{"formula": "antiparallel bilayer of H-WTe2 in AbA CbC stacking", "case": "sites lettered from the bottom, anions in capitals", "xc": "rev-vdW-DF2", "remark": "not checked against measurements; sensitive to the choice of valence shells", "energy relative to AbA BaB stacking [meV per unit cell]": 48.93, "interlayer spacing d (between the facing atomic planes) [angstrom]": 3.641}
{"formula": "the reaction MoCp(CO)2(NO)* → Mo(cyclo[CCHCHCHCH])(CO)2(NO)* + H* on Mo(110) precovered with 4.6 NH per nm²", "case": "1.75 nm² cell", "xc": "harmonic transition-state theory on r²SCAN+rVV10//rev-vdW-DF2", "remark": "the same calculation in rev-vdW-DF2 missed its lab check on clean surfaces' barriers; an adsorbed state may be short-lived; the barrier may be far too high, as the path may not begin at the reactant's lowest pose; may be too fast, as any rise to the separated fragments isn't counted", "log10 of the rate constant of the forward reaction in s⁻¹ at 200 °C": 0.5, "log10 of the rate constant of the forward reaction in s⁻¹ at 300 °C": 2.8, "log10 of the rate constant of the forward reaction in s⁻¹ at 400 °C": 4.4}
{"formula": "amorphous 1:3:2 indium-gallium-zinc oxide", "case": "O atom (bonded to 1 In and 3 Zn; 3.20 Å from the defect) at an O vacancy with one H 3.9 Å away (charge -1; as H on metal; the missing O was bonded to 1 Ga and 3 Zn; the metals nearest to the vacant site are Ga at 1.6 Å, Zn at 1.6 Å, Ga at 2.0 Å, Ga at 3.2 Å and Ga at 3.3 Å)", "xc": "r²SCAN", "remark": "not checked against measurements; a learned potential made the glass; it may ionize in a larger cell; metals trap two of the electrons, and in HSE06 such forms are almost never as stable as charge +1; without the cell's charged background, about 0.2 eV higher per unit of positive charge; with the core hole its sign may differ", "O 1s binding energy shift in the initial-state approximation, relative to the O mean in the pristine film [eV]": -0.52, "O 1s BE shift (initial state only, same atom, defective minus pristine) [eV]": 0.20}
{"formula": "breaking of the In-As bond in a cluster model of InAs, In(OH)2(H2O)-AsH2, on reaction with OH⁻ in the aqueous phase", "case": "4 further explicit waters, etchant at 1 mol/L, an alternative to the lowest path found, hydrolysis", "xc": "ωB97M-V/C-PCM//B3LYP-D4", "remark": "this method missed its lab check; the metal has fewer neighbors than in many solids, so may react far more easily than its film; the metal may hold too few waters; ωB97M-V's barriers on metals are below measured ones", "ΔG‡ at 25 °C (maximum rise in G from the reactants or any prior minimum) [kJ/mol]": 158.2}
{"formula": "3C-GaP", "case": "P-site vacancy complexed with an interstitial H atom (V_P–H_i), charge -1, spin 1/2, about Cs symmetry, nucleus: Ga with 4 P at 2.36 to 2.37 Å, 3.96 Å from the atom with the most spin, mean of 2 alike", "xc": "r²SCAN on HSE06 geometries", "remark": "the isotropic part lacks core polarization; in a test radical the isotropic part was over 25% off the all-electron value", "gallium-69 contact hyperfine constant [MHz]": 98.4, "b(⁶⁹Ga) (axial hf term, A∥ = a + 2b) [MHz]": 5.14}
{"formula": "the reaction 2 [AlH(CH3)2]2(g) + 1/3 [CuI]3(g) → CuAl(s) + 2 Al(CH3)3(g) + Al(CH3)2I(g) + 2 H2(g)", "xc": "ωB97M-V with measured sublimation enthalpies and rev-vdW-DF2's formation energy of the solid", "remark": "this method missed its lab check", "298 K reaction enthalpy [eV]": 0.02}
{"formula": "pristine Ru(0001)", "case": "C atom (bonded to H, 2 C and Mo; C-C 1.39 to 1.42 Å, C-Mo 2.40 Å; one of 5 alike) of intact adsorbed Mo(C6H6)2, coverage 0.99 per nm²", "xc": "r²SCAN ΔSCF on r²SCAN+rVV10 geometries", "remark": "not checked against measurements; partly dissociated, with a bond stretched by over 18%; at best metastable, as a reacted form is lower; a charge-transfer final state, so the main line may lie higher", "core-level C 1s binding-energy shift (relative to C bonded to H, 2 C and Mo in gaseous Mo(C6H6)2, after adding the adsorbate-free surface's work function) [eV]": -0.03, "final-state (screening) part of the C 1s shift (relative to C bonded to H, 2 C and Mo in gaseous Mo(C6H6)2, after adding the adsorbate-free surface's work function) [eV]": -2.26}
{"formula": "addition reaction MoOCl3 + SiH2Cl2 → Mo(SiH2ClO)Cl4 in the gas phase", "xc": "transition-state theory with Eckart tunneling on ωB97M-V//ωB97X-D3(BJ)", "remark": "not checked against measurements; may be far slower at low pressure", "log₁₀ of the rate coefficient in cm³ molecule⁻¹ s⁻¹ at 100 °C in the high-pressure limit": -24.5, "log₁₀ of the rate coefficient in cm³ molecule⁻¹ s⁻¹ at 200 °C in the high-pressure limit": -22.6, "log₁₀ of the rate coefficient in cm³ molecule⁻¹ s⁻¹ at 300 °C in the high-pressure limit": -21.4, "log₁₀ of the rate coefficient in cm³ molecule⁻¹ s⁻¹ at 400 °C in the high-pressure limit": -20.5}
{"formula": "near-interface Sn_Zn in an a-Al2O3/a-InGaZn4O7 stack", "case": "2.7 Å into the amorphous InGaZn4O7 from interface 2, at a site bonded to 4 O", "xc": "HSE", "remark": "one site in one model; this method missed its lab check", "Fermi contact coupling of 119Sn at the atom carrying the most spin, charge state +1 [MHz]": -5621.9}
{"formula": "zinc-blende SiC", "case": "B replacing Si complexed with a Si-site vacancy (B_Si–V_Si), 3C polytype, charge -1, spin 1, about Cs symmetry, nucleus: Si with 4 C at 1.84 to 1.90 Å, 3.73 Å from the atom with the most spin, mean of 2 alike", "xc": "PBEsol on HSE06 geometries", "remark": "the ground state is unsure; may be spin-contaminated", "spin density integrated over the atom's Voronoi cell [electrons]": 0.013}
{"formula": "GaN:Sc (P63mc, [Sc] = 1.2×10²¹ cm⁻³, 2.78% of Ga sites)", "case": "periodic array of neutral dopants, at the undoped r2SCAN lattice, no spin-orbit coupling", "xc": "TASK on r²SCAN geometries", "remark": "not checked against measurements", "average energy above the valence band maximum of the Sc d level in the conduction band [eV]": 5.51, "bottom of the Sc d level in the conduction band, measured from the valence band maximum [eV]": 5.20, "upper edge of the Sc d level in the conduction band relative to the VBM [eV]": 5.93, "fractional occupancy f of the Sc d resonance in the conduction band [%]": 0.0, "Sc character of the Sc d level in the conduction band [%]": 55}
{"formula": "amorphous ternary oxide containing indium and zinc in a mole ratio of 1 to 3", "case": "O atom (bonded to 2 In and 2 Zn; 3.13 Å from the defect) (the lower in coupling of 2 such) at an O vacancy holding one H (charge +1; as H on metal; the missing O was bonded to 1 In and 3 Zn; nearest metals Zn at 1.8 Å, Zn at 2.0 Å, In at 2.4 Å, Zn at 2.5 Å and Zn at 3.0 Å)", "xc": "LAK on r²SCAN geometries", "remark": "such values missed their lab check; a learned potential made the glass", "nuclear quadrupole coupling constant C_Q of ¹⁷O [MHz]": -3.44}